DFT results

compound, system, method, remark, result
amorphous InGaZnO4 (cooled at 3 K/ps), "O atom (of a hydroxyl; neighbours Zn at 2.05 Å (which has 5 O), Zn at 2.08 Å (5 O), In at 2.34 Å (5 O); H at 0.973 Å; 0.97 Å from the defect) at interstitial H (charge +1; as a hydroxyl; nearest metals Zn at 2.5 Å, Zn at 2.6 Å, In at 2.7 Å, Zn at 2.9 Å and Zn at 3.0 Å), 1 eV broadening, energy scale calibrated to ZnO's measured peak", r2SCAN with half a core hole, such values missed their lab check; a learned potential made the glass, onset of the O K-edge absorption (where the cross-section reaches 0.25 Mb) 533.44 eV; centroid of the O K-edge absorption (over 528 to 548 eV) 539.88 eV; peak energy of the O K-edge absorption (1st of 2 peaks) 537.2 eV; peak energy of the O K-edge absorption (2nd of 2 peaks) 544.0 eV
amorphous 2:1:3 indium-gallium-zinc oxide, "O atom (neighbours In at 2.11 Å (which has 5 O), In at 2.17 Å (6 O), In at 2.17 Å (6 O), In at 2.22 Å (6 O)), defect-free, melt-quenched sample 7, broadened by 1 eV, energy scale aligned to the experimental peak of ZnO", r2SCAN with a full core hole, such values missed their lab check; a learned potential made the glass, onset of the O K-edge absorption (where the cross-section reaches 0.25 Mb) 531.72 eV; centroid of the O K-edge absorption (over 528 to 548 eV) 538.36 eV; peak energy of the O K-edge absorption (1st of 3 peaks) 533.4 eV; peak energy of the O K-edge absorption (2nd of 3 peaks) 536.3 eV; peak energy of the O K-edge absorption (3rd of 3 peaks) 539.1 eV
Ga-Zn-O in the amorphous phase (Ga:Zn at. ratio 2:1), "O atom (neighbours Ga at 1.84 Å (which has 5 O), Ga at 1.88 Å (4 O), Zn at 1.96 Å (4 O)), defect-free, melt-quenched sample 7, broadened by 1 eV, energy scale aligned to the experimental peak of ZnO", LAK with a full core hole on r2SCAN geometries, such values missed their lab check; a learned potential made the glass, onset of the O K-edge absorption (where the cross-section reaches 0.25 Mb) 532.65 eV; centroid of the O K-edge absorption (over 528 to 548 eV) 538.77 eV; peak energy of the O K-edge absorption (1st of 3 peaks) 534.6 eV; peak energy of the O K-edge absorption (2nd of 3 peaks) 538.1 eV; peak energy of the O K-edge absorption (3rd of 3 peaks) 546.3 eV
amorphous 2:3:1 indium-gallium-zinc oxide, "O atom (neighbours Ga at 1.85 Å (which has 5 O), Ga at 2.02 Å (5 O), In at 2.09 Å (6 O)), defect-free, melt-quenched sample 2, broadened by 1 eV, energy scale aligned to the experimental peak of ZnO", r2SCAN with half a core hole, such values missed their lab check; a learned potential made the glass, onset of the O K-edge absorption (where the cross-section reaches 0.25 Mb) 531.71 eV; centroid of the O K-edge absorption (over 528 to 548 eV) 538.98 eV; peak energy of the O K-edge absorption (1st of 4 peaks) 533.5 eV; peak energy of the O K-edge absorption (2nd of 4 peaks) 536.1 eV; peak energy of the O K-edge absorption (3rd of 4 peaks) 540.2 eV; peak energy of the O K-edge absorption (4th of 4 peaks) 543.1 eV
In-Ga-O in the amorphous phase (In:Ga at. ratio 2:1), "O atom (neighbours Ga at 1.92 Å (which has 3 O), In at 2.19 Å (6 O), In at 2.21 Å (5 O), In at 2.42 Å (6 O); 2.7 Å from the defect) at an O vacancy (charge 0; the missing O was bonded to 2 In and 2 Ga; nearest metals Ga at 1.6 Å, Ga at 1.7 Å, In at 2.6 Å, In at 2.8 Å and Ga at 3.4 Å), broadening = 1 eV, energy calibrated to expt. ZnO peak", r2SCAN with half a core hole, such values missed their lab check; a learned potential made the glass; includes a lasting rearrangement of the glass, onset of the O K-edge absorption (where the cross-section reaches 0.25 Mb) 531.40 eV; centroid of the O K-edge absorption (over 528 to 548 eV) 538.49 eV; peak energy of the O K-edge absorption (1st of 4 peaks) 533.7 eV; peak energy of the O K-edge absorption (2nd of 4 peaks) 539.5 eV; peak energy of the O K-edge absorption (3rd of 4 peaks) 541.9 eV; peak energy of the O K-edge absorption (4th of 4 peaks) 546.4 eV
amorphous In-Ga-Zn oxide (In:Ga:Zn = 1:4:1), "O atom (neighbours Ga at 1.84 Å (which has 5 O), Ga at 2.09 Å (6 O), In at 2.20 Å (5 O), Ga at 2.25 Å (4 O); 2.43 Å from the defect) at an O vacancy (charge 0; the missing O was bonded to 3 Ga; nearest metals Ga at 1.5 Å, Ga at 1.7 Å, Ga at 2.3 Å, Ga at 3.1 Å and Zn at 3.1 Å), 1 eV broadening, energy scale calibrated to ZnO's measured peak", LAK with a full core hole on r2SCAN geometries, such values missed their lab check; a learned potential made the glass, onset of the O K-edge absorption (where the cross-section reaches 0.25 Mb) 531.79 eV; centroid of the O K-edge absorption (over 528 to 548 eV) 538.75 eV; peak energy of the O K-edge absorption (1st of 4 peaks) 533.4 eV; peak energy of the O K-edge absorption (2nd of 4 peaks) 535.4 eV; peak energy of the O K-edge absorption (3rd of 4 peaks) 539.6 eV; peak energy of the O K-edge absorption (4th of 4 peaks) 545.2 eV
amorphous In-Ga-Zn oxide (In:Ga:Zn = 3:1:2), "O atom (neighbours Ga at 1.85 Å (which has 4 O), Zn at 2.06 Å (4 O), In at 2.08 Å (5 O)), defect-free, quenched sample 6, 1 eV broadening, energy scale calibrated to ZnO's measured peak", r2SCAN with a full core hole, such values missed their lab check; a learned potential made the glass, onset of the O K-edge absorption (where the cross-section reaches 0.25 Mb) 531.72 eV; centroid of the O K-edge absorption (over 528 to 548 eV) 538.37 eV; peak energy of the O K-edge absorption (the only peak) 534.3 eV
In-Ga-O in the amorphous phase (In:Ga at. ratio 1:2), "mean spectrum of 64 random O atoms, without defects, with a broadening of 1 eV, energy calibration based on the measured peak position of ZnO", r2SCAN with a full core hole, such values missed their lab check; a learned potential made the glass, onset of the O K-edge absorption (where the cross-section reaches 0.25 Mb) 532.23 eV; centroid of the O K-edge absorption (over 528 to 548 eV) 538.68 eV; peak energy of the O K-edge absorption (the only peak) 534.3 eV
In-Zn-O in the amorphous phase (In:Zn at. ratio 2:1), "O atom (of a hydroxyl; neighbours In at 2.07 Å (which has 5 O), In at 2.15 Å (6 O); H at 0.989 Å; 0.99 Å from the defect) at interstitial H (charge +1; as a hydroxyl; nearest metals Zn at 2.4 Å, In at 2.6 Å, In at 2.7 Å, In at 2.7 Å and Zn at 3.0 Å), broadening = 1 eV, energy calibrated to expt. ZnO peak", r2SCAN with a full core hole, such values missed their lab check; a learned potential made the glass; includes a lasting rearrangement of the glass, onset of the O K-edge absorption (where the cross-section reaches 0.25 Mb) 533.65 eV; centroid of the O K-edge absorption (over 528 to 548 eV) 539.20 eV; peak energy of the O K-edge absorption (1st of 2 peaks) 535.5 eV; peak energy of the O K-edge absorption (2nd of 2 peaks) 538.1 eV
In-Zn-O in the amorphous phase (In:Zn at. ratio 1:5), "O atom (neighbours Zn at 1.92 Å (which has 4 O), Zn at 1.93 Å (4 O), Zn at 1.98 Å (4 O), Zn at 2.11 Å (5 O)), defect-free, melt-quenched sample 6, broadened by 1 eV, energy scale aligned to the experimental peak of ZnO", LAK with a full core hole on r2SCAN geometries, such values missed their lab check; a learned potential made the glass, onset of the O K-edge absorption (where the cross-section reaches 0.25 Mb) 531.72 eV; centroid of the O K-edge absorption (over 528 to 548 eV) 538.57 eV; peak energy of the O K-edge absorption (1st of 3 peaks) 534.5 eV; peak energy of the O K-edge absorption (2nd of 3 peaks) 537.5 eV; peak energy of the O K-edge absorption (3rd of 3 peaks) 540.3 eV
In-Zn-O in the amorphous phase (In:Zn at. ratio 1:2), "O atom (neighbours Zn at 1.98 Å (which has 4 O), Zn at 2.00 Å (5 O), In at 2.21 Å (6 O), In at 2.36 Å (6 O)), defect-free, melt-quenched sample 7, broadened by 1 eV, energy scale aligned to the experimental peak of ZnO", r2SCAN with half a core hole, such values missed their lab check; a learned potential made the glass, onset of the O K-edge absorption (where the cross-section reaches 0.25 Mb) 531.28 eV; centroid of the O K-edge absorption (over 528 to 548 eV) 538.34 eV; peak energy of the O K-edge absorption (1st of 3 peaks) 533.1 eV; peak energy of the O K-edge absorption (2nd of 3 peaks) 537.2 eV; peak energy of the O K-edge absorption (3rd of 3 peaks) 544.2 eV
amorphous Ga-Zn oxide (Ga:Zn = 5:1), hydroxyl's O at interstitial H (charge +1), r2SCAN with a full core hole, such values missed their lab check; a learned potential made the glass; some sites include a lasting rearrangement of the glass, "onset of the O K-edge absorption (where the cross-section reaches 0.25 Mb, with 1 eV broadening, calibrated to ZnO's measured peak, mean over 33 sites) 534.11 eV; onset of the O K-edge absorption (where the cross-section reaches 0.25 Mb, with 1 eV broadening, calibrated to ZnO's measured peak, lowest of 33 sites) 533.30 eV; onset of the O K-edge absorption (where the cross-section reaches 0.25 Mb, with 1 eV broadening, calibrated to ZnO's measured peak, highest of 33 sites) 534.91 eV; scatter (1σ) of the onset of the O K-edge absorption (over 33 sites) 0.39 eV; onset of the O K-edge absorption (where the cross-section reaches 0.25 Mb, with 1 eV broadening, calibrated to ZnO's measured peak, mean over the 24 sites where it's bonded to 2 Ga) 534.21 eV; onset of the O K-edge absorption (where the cross-section reaches 0.25 Mb, with 1 eV broadening, calibrated to ZnO's measured peak, mean over the 3 sites where it's bonded to 2 Ga and 1 Zn) 533.65 eV"